According to PBEsol ΔSCF on r²SCAN+rVV10 geometries, a Ta atom (in C8H24N4Ta; bonded to 4 N, and to 2 Mo of the surface) of reacted Ta(NMe2)5 (split into C8H24N4Ta (on Mo) and C2H6N (on Mo)) on adsorbate-free Mo (110) facet (adsorbed at a surface density of 0.89 × 10¹⁴ per cm²) (remark: not checked against measurements; other products may be lower; less sure for a transition metal in a compound) has a core-level Ta 4f7/2 binding-energy shift (relative to Ta bonded to 5 N in gaseous Ta(NMe2)5, after adding the adsorbate-free surface's work function) of -0.73 eV.

According to RPBE ΔSCF on r²SCAN+rVV10 geometries, a surface Ta atom (bonded to 5 N, and to Cl of the adsorbate; 0.6 Å below the adsorbate-free surface's top heavy atom) beside reacted Cl2 (split into 2 × Cl (on Ta)) on bare cubic TaN(100), distorted (coverage 0.65 per nm²) (remark: its lab check passed, but had no case like this; the thin slab distorts; the surface is metastable, as it has a lower form; the slab is probably too thin, so it may be 0.4 eV off; other products may be lower) has a core-level Ta 4f7/2 binding-energy shift (relative to the substrate's own line) of -0.27 eV.

At the HSE06 ΔSCF on r²SCAN+rVV10 geometries level, a Ta atom (in C8H24N4Ta; bonded to 4 N, and to O of the surface) of reacted Ta(NMe2)5 (split into C8H24N4Ta (on O) and C2H6N (on Si)) on dried a-SiO₂ slab with a free OH coverage of 1.4 nm⁻² and strained Si exposed at the surface (adsorbed at a surface density of 0.69 × 10¹⁴ per cm²) (remark: not checked against measurements; one small patch, and a learned potential made the glass; the surface is metastable, as it has a lower form; other products may be lower; less sure for a transition metal in a compound) shows a core-level Ta 4f7/2 binding-energy shift (relative to Ta bonded to 5 N in gaseous Ta(NMe2)5) of 0.83 eV.

According to r²SCAN ΔSCF on r²SCAN+rVV10 geometries, a Ta atom (in C8H24N4Ta; bonded to 4 N, and to Rh of the surface) of reacted Ta(NMe2)5 (split into C8H24N4Ta (on Rh) and C2H6N (on Rh)) on bare Rh(111) (coverage 1.01 per nm²) (remark: not checked against measurements; other products may be lower; less sure for a transition metal in a compound) has a core-level Ta 4f7/2 binding-energy shift (relative to Ta bonded to 5 N in gaseous Ta(NMe2)5, after adding the adsorbate-free surface's work function) of -0.15 eV, an initial-state part of the Ta 4f7/2 shift (relative to Ta bonded to 5 N in gaseous Ta(NMe2)5, after adding the adsorbate-free surface's work function) of 2.24 eV and a final-state (screening) part of the Ta 4f7/2 shift (relative to Ta bonded to 5 N in gaseous Ta(NMe2)5, after adding the adsorbate-free surface's work function) of -2.39 eV.

According to PBEsol ΔSCF on r²SCAN+rVV10 geometries, a Ta atom (in Cl3HOTa; bonded to O and 3 Cl, and to 2 O of the surface) of the adsorbed product of the step O-TaCl4* + H2O → O-TaCl3(OH)* + HCl (earlier: TaCl5 binds at O-H and loses Cl as HCl) on a-InGaZnO₄ (6.9 OH/nm²) (adsorbed at a surface density of 0.86 × 10¹⁴ per cm²) (remark: not checked against measurements; one small patch, and a learned potential made the glass; the surface is metastable, as it has a lower form; the product may have lower forms; less sure, as electrons probably drifted into a level that the hole pulls down; less sure for a transition metal in a compound) has a core-level Ta 4f7/2 binding-energy shift (relative to Ta bonded to 5 Cl in gaseous TaCl5) of -2.15 eV.

At the PBEsol ΔSCF on r²SCAN+rVV10 geometries level, a Ta atom (in C8H24N4Ta; bonded to 4 N, and to Ru of the surface) of reacted Ta(NMe2)5 (split into C8H24N4Ta (on Ru) and C2H6N (on Ru)) on bare Ru(0001) (coverage 0.99 per nm²) (remark: not checked against measurements; other products may be lower; less sure for a transition metal in a compound) shows a core-level Ta 4f7/2 binding-energy shift (relative to Ta bonded to 5 N in gaseous Ta(NMe2)5, after adding the adsorbate-free surface's work function) of -0.05 eV.

According to HSE06 ΔSCF on r²SCAN+rVV10 geometries, a Ta atom (bonded to 5 N) of intact adsorbed Ta(NMe2)5 on clean Si(100)-p(2×2) with buckled dimers (adsorbed at a surface density of 0.85 × 10¹⁴ per cm²) (remark: not checked against measurements; partly dissociated, with a bond stretched by over 18%; at best metastable, as a reacted form is lower; less sure, as electrons probably drifted into a level that the hole pulls down; less sure for a transition metal in a compound) has a core-level Ta 4f7/2 binding-energy shift (relative to Ta bonded to 5 N in gaseous Ta(NMe2)5) of 1.56 eV.

According to PBEsol ΔSCF on r²SCAN+rVV10 geometries, a Ta atom (in C8H24N4Ta; bonded to 4 N, and to 2 Ru and 2 Al of the surface) of reacted Ta(NMe2)5 (split into C8H24N4Ta (on Al and Ru), C2H5N (on Al and Ru) and H (on Ru)) on bare RuAl(110) (coverage 1.00 per nm²) (remark: not checked against measurements; other products may be lower; less sure for a transition metal in a compound) has a core-level Ta 4f7/2 binding-energy shift (relative to Ta bonded to 5 N in gaseous Ta(NMe2)5, after adding the adsorbate-free surface's work function) of -0.47 eV.

According to r²SCAN ΔSCF on r²SCAN+rVV10 geometries, a Ta atom (bonded to 5 Cl, and to O of the surface) of intact adsorbed TaCl5 on amorphous Al2O3 with 7.2 OH per nm² (coverage 0.90 per nm²) (remark: not checked against measurements; one small patch, and a learned potential made the glass; the surface is metastable, as it has a lower form; a bond of the surface opens; less sure for a transition metal in a compound) has a core-level Ta 4f7/2 binding-energy shift (relative to Ta bonded to 5 Cl in gaseous TaCl5) of -2.60 eV, an initial-state part of the Ta 4f7/2 shift (relative to Ta bonded to 5 Cl in gaseous TaCl5) of -1.76 eV and a final-state (screening) part of the Ta 4f7/2 shift (relative to Ta bonded to 5 Cl in gaseous TaCl5) of -0.84 eV.

According to PBEsol ΔSCF on r²SCAN+rVV10 geometries, a Ta atom (bonded to 5 N) of gaseous pentakis(dimethylamido)tantalum (Ta(NMe2)5) (molecule in isolation) (remark: its lab check passed, but lacked some of these elements; less sure for a transition metal in a compound) has a core-level Ta 4f7/2 binding-energy shift (relative to Ta bonded to 5 Cl in gaseous TaCl5) of -4.35 eV.

At the PBEsol ΔSCF on r²SCAN+rVV10 geometries level, a Ta atom (in C12H29N3Ta; bonded to 3 N, and to 2 Si and Ti of the surface) of reacted Ta(NtBu)(NEt2)3 (split into C12H29N3Ta (on Si and Ti) and C4H10N (on Si and Ti)) on bare TiSi₂ (001) substrate (C54 phase) (adsorbed at a surface density of 0.64 × 10¹⁴ per cm²) (remark: not checked against measurements; the thin slab distorts; the surface is metastable, as it has a lower form; other products may be lower; less sure for a transition metal in a compound) shows a core-level Ta 4f7/2 binding-energy shift (relative to Ta bonded to 4 N in gaseous Ta(NtBu)(NEt2)3, after adding the adsorbate-free surface's work function) of -1.51 eV.

According to r²SCAN ΔSCF on r²SCAN+rVV10 geometries, a Ta atom (bonded to 5 O) of gaseous pentaethoxotantalum (Ta(OEt)5) (molecule in isolation) (remark: its lab check passed, but lacked some of these elements; less sure for a transition metal in a compound) has a core-level Ta 4f7/2 binding-energy shift (relative to Ta bonded to 5 Cl in gaseous TaCl5) of -2.68 eV, an initial-state part of the Ta 4f7/2 shift (relative to Ta bonded to 5 Cl in gaseous TaCl5) of -2.81 eV and a final-state (screening) part of the Ta 4f7/2 shift (relative to Ta bonded to 5 Cl in gaseous TaCl5) of 0.13 eV.

At the HSE06 ΔSCF on r²SCAN+rVV10 geometries level, a Ta atom (bonded to 5 Cl, and to O of the surface) of intact adsorbed TaCl5 on surface-hydroxylated m-HfO₂(-111) (2.3 OH_t and 2.3 OH_br per nm²) (adsorbed at a surface density of 0.76 × 10¹⁴ per cm²) (remark: not checked against measurements; a bond of the surface opens; less sure, as electrons probably drifted into a level that the hole pulls down; less sure for a transition metal in a compound) shows a core-level Ta 4f7/2 binding-energy shift (relative to Ta bonded to 5 Cl in gaseous TaCl5) of -1.80 eV.

At the PBEsol ΔSCF on r²SCAN+rVV10 geometries level, a Ta atom (bonded to 5 Cl, and to 2 Cu of the surface) of intact adsorbed TaCl5 on adsorbate-free Cu (111) facet (adsorbed at a surface density of 1.14 × 10¹⁴ per cm²) (remark: not checked against measurements; less sure for a transition metal in a compound) shows a core-level Ta 4f7/2 binding-energy shift (relative to Ta bonded to 5 Cl in gaseous TaCl5, after adding the adsorbate-free surface's work function) of -3.97 eV.

According to PBEsol ΔSCF on r²SCAN+rVV10 geometries, a Ta atom (in C8H24N4Ta; bonded to 4 N, and to Co and Si of the surface) of reacted Ta(NMe2)5 (split into C8H24N4Ta (on Co and Si) and C2H6N (on Si)) on clean Si-Co-Si trilayer-terminated CoSi₂(111) (adsorbed at a surface density of 0.91 × 10¹⁴ per cm²) (remark: not checked against measurements; other products may be lower; less sure for a transition metal in a compound) has a core-level Ta 4f7/2 binding-energy shift (relative to Ta bonded to 5 N in gaseous Ta(NMe2)5, after adding the adsorbate-free surface's work function) of 0.18 eV.

At the r²SCAN ΔSCF on r²SCAN+rVV10 geometries level, a surface Ta atom (bonded to 6 O; 2.8 Å below the surface's top heavy atom; one of 3 alike) of a-Ta₂O₅ (4.7 OH/nm²) (remark: its lab check passed, but had no case like this; one small patch, and a learned potential made the glass; the surface is metastable, as it has a lower form; less sure for a transition metal in a compound) shows a core-level Ta 4f7/2 binding-energy shift (relative to the substrate's own line) of -0.19 eV, an initial-state part of the Ta 4f7/2 shift (relative to the substrate's own line) of -0.33 eV and a final-state (screening) part of the Ta 4f7/2 shift (relative to the substrate's own line) of 0.14 eV.

According to HSE06 ΔSCF on r²SCAN+rVV10 geometries, a Ta atom (bonded to 5 Cl, and to N of the surface) of intact adsorbed TaCl5 on β-Si₃N₄(0001) (6.0 NH₂/nm², 6.0 NH/nm²) (adsorbed at a surface density of 0.67 × 10¹⁴ per cm²) (remark: not checked against measurements; a bond of the surface opens; less sure, as electrons probably drifted into a level that the hole pulls down; less sure for a transition metal in a compound) has a core-level Ta 4f7/2 binding-energy shift (relative to Ta bonded to 5 Cl in gaseous TaCl5) of -3.87 eV.